When an O atom (bonded to 4 In at 2.14 to 2.17 Å) in non-crystalline In-Zn oxide of metal composition In:Zn = 2:1 (pristine structure from quench run 5) is calculated with r²SCAN (remark: such values missed their lab check; a learned potential made the glass; the sign means little, as η is near 1), the ¹⁷O quadrupolar coupling constant C_Q is -1.82 MHz and the asymmetry parameter of the nuclear quadrupole interaction is 0.99. When polar orthorhombic (Pca21) Hf0.5Zr0.5O2 with La on 6.25% of the cation sites, Y on 6.25% of the cation sites and compensating vacancies on 3.12% of the O sites (stress-free, one quasi-random Hf14Zr14La2Y2O62 cell) is calculated with r2SCAN+rVV10, the crystallographic density is 7.836 g/cm^3 and the effective infrared-active mode frequency is 286 cm-1. When t-ZrO₂:Be (P42/nmc) with 3.12% Be on the cation sublattice and 1.56% charge-compensating V_O on the O sublattice (epitaxially strained to the (001) plane of the polar phase at -2% biaxial strain, in its own lowest-energy orientation, single Zr₃₁BeO₆₃ SQS) is calculated with HSE06 on r2SCAN+rVV10 geometries (remark: the same calculation in r2SCAN+rVV10 missed its lab check), the energy relative to the polar orthorhombic Pca2_1 film is -14.1 meV per formula unit. When S on O's site next to Sc on Hf's site in monoclinic HfO2 in P21/c (charge +1, on the O site with 3 Hf at 2.04 to 2.14 Å, atom: O with 1 S at 1.70 Å, 2 Hf at 2.14 to 2.22 Å and 1 Sc at 2.27 Å, 1.7 Å from the defect) is calculated with r²SCAN, the O Bader charge q (ground state) is -1.19 e and the Bader charge difference Δq of O (defective minus pristine crystal) is 0.10 e. When the etch step H(g) → H (on the site's neighbour Si), with none of the surface's bonds parted (the first reaction of H• near the Ge-Si back bond of (*Si)GeH2(OH)) on Si(111) with a monolayer of H (one on each outermost Si atom) (1.15 nm² supercell) is calculated with r2SCAN+rVV10, the change in zero-point energy upon adsorption, before reaction is 0.02 eV and the ΔZPE of reaction, from isolated reactants to product is 0.15 eV. We ran DD-PBE0 on HSE06 geometries on the magnesium–scandium complex (Mg_Si–Sc_Si) in 4H-silicon carbide (4H polytype, charge 0, spin 3/2, on the hexagonal site of Si and the quasi-cubic site of Si, about Cs symmetry, nucleus: Si with 4 C at 1.85 to 1.89 Å, 3.49 Å from the atom with the most spin, mean of 2 alike) (remark: the ground state is unsure; the isotropic part lacks core polarization) and found that its ²⁹Si isotropic hyperfine coupling constant is 7.67 MHz and its ²⁹Si anisotropic HFCC A_aniso (A∥ = A_iso + 2A_aniso) is -0.48 MHz. When Zn migration by the vacancy mechanism in HfC in Fm-3m (on Hf's site, paired with a vacancy of Hf, rich limits set by the pure elements or spontaneous vacancies, ignoring other compounds) is calculated with r²SCAN (remark: this method missed its lab check; diffusion in real samples may be far faster), the diffusion activation energy at the equilibrium vacancy concentration under Hf-rich conditions is 11.11 eV and the diffusion activation energy at the equilibrium vacancy concentration under C-rich conditions is 9.67 eV. When P on Ge's site next to P on Si's site in zinc-blende SiGe in F-43m (an ordered alloy, charge +1, spin 1/2, about C3v symmetry, nucleus: P with 3 Si at 2.30 Å, part of the defect, 2.68 Å from the atom with the most spin) is calculated with PBEsol on HSE06 geometries, the spin density integrated over the atom's Voronoi cell is 0.237 electrons. When the metal atom (of those within 4 Å) whose 1s level changes most at interstitial H (charge +1) in reduced-density amorphous InGaZnO₄ (ρ = 5.53 g cm⁻³) is calculated with HSE06 on r2SCAN geometries (remark: such values missed their lab check; a learned potential made the glass; some sites aren't minima in HSE06; some sites include a lasting rearrangement of the glass), the ⁶⁷Zn nuclear quadrupole coupling constant C_Q (mean absolute value, 13 sites with Zn in that position) is 28.0 MHz, the minimum absolute nuclear quadrupole coupling constant C_Q of zinc-67 among 13 sites where that atom is zinc is 10.9 MHz, the ⁶⁷Zn C_Q magnitude (max of 13 Zn sites) is 56.2 MHz and the standard deviation (1σ) of the magnitude of the ⁶⁷Zn quadrupolar coupling constant C_Q over 13 Zn sites is 11.7 MHz. When the reaction Si-O + H2O → Si-OH + H-O of one molecule with one Si-O bond in TiSi₂O₆ glass (search over bonds of this kind, lowest result) is calculated with r2SCAN+rVV10 (remark: this method missed its lab check on reaction energies; a learned potential made the glass; the search is unsure in glasses with a metal), the ΔE_r with respect to the isolated gas molecule and the empty glass host (exothermic if < 0) is -1.13 eV. We ran PBEsol on HSE06 geometries on the nitrogen–hydrogen complex (N_P–Hᵢ) in gallium phosphide (defect charge 0, electron spin 1/2, point symmetry close to C_3v) and found that its summed spin population Σρ(Ga) is 0.46 electrons, its summed spin population Σρ(H) is 0.19 electrons, its summed spin population Σρ(N) is 0.07 electrons and its summed spin population Σρ(P) is 0.28 electrons. We ran r2SCAN+rVV10 on a near-interfacial V_O center in the SiO₂ (amorphous)/β-Ga₂O₃(2̄01) stack (5.1 Å into the amorphous SiO2 from interface 1, total charge 0, reaction: Si-Si + H2 → Si-H + H-Si) (remark: one path at one site in one model; not checked against measurements) and found that its E_TS − E_FS is 2.53 eV. When a Zn atom (bonded to 4 O; 3.90 Å from the defect) at an O vacancy (charge +2; the missing O was bonded to 1 Ga and 3 Zn; nearest metals Zn at 2.3 Å, Zn at 2.4 Å, Zn at 2.5 Å, Ga at 3.1 Å and Zn at 3.4 Å) in non-crystalline Ga-Zn oxide of metal composition Ga:Zn = 1:5 is calculated with HSE06 on r2SCAN geometries (remark: such values missed their lab check; a learned potential made the glass; includes a lasting rearrangement of the glass), the ⁶⁷Zn NMR quadrupolar coupling parameter C_Q is 17.3 MHz. When a Ga dangling bond (backed by three N) with Ge in place of the Ga (charge +2; 1.3 Å into the GaN from the interface at the Ga face (0001) of GaN; nearest its centre are Ge at 0.0 Å, N at 1.8 Å and N at 1.8 Å) in a stack of Al₂SiO₅/GaN(0001) interface is calculated with PBEsol on HSE06 geometries (remark: atoms' shifts narrowly missed their lab check; one small model of the interface), the initial-state ΔBE(N 1s) due to the defect (single atom, 3rd highest ΔBE of 3 site types 1.8 Å from defect center) is 1.73 eV, the defect-induced initial-state N 1s binding-energy shift for one atom 1.8 Å from the defect center (2nd highest value among 3 site types at that distance) is 1.90 eV, the initial-state N 1s core-electron binding energy shift (ΔCEBE) induced by the defect on one atom lying 1.8 Å from its centre, the highest in value of 3 classes at that radius is 2.04 eV, the initial-state N 1s BE with the defect minus that without it, for one atom 2.8 Å from the defect center is 1.13 eV, the initial-state ΔBE(Ga 2p) due to the defect (single atom, 3rd highest ΔBE of 3 site types 3.0 Å from defect center) is 1.10 eV and the defect-induced initial-state Ga 2p binding-energy shift for one atom 3.0 Å from the defect center (2nd highest value among 3 site types at that distance) is 1.17 eV. We ran r2SCAN+rVV10//rev-vdW-DF2 on the reaction Hf(MeCp)2* → Hf(MeCp)* + (MeCp)* on Hf/N-terminated HfN(100) (remark: the same calculation in rev-vdW-DF2 missed its lab check; only an estimate, as no saddle converged) and found that its energy barrier for the surface reaction from the adsorbed initial state is 0.57 eV. When randomly distributed Ag_Ru substitutional defects in ruthenium in P6₃/mmc (defect-to-lattice-site ratio 6.2:100) is calculated with GGA-PBEsol, the atomic RMSD from ideal lattice sites is 0.05 Å and the ε_max, largest principal strain against the volume-matched perfect crystal, in any cell, ±2 pp is 0.4 %.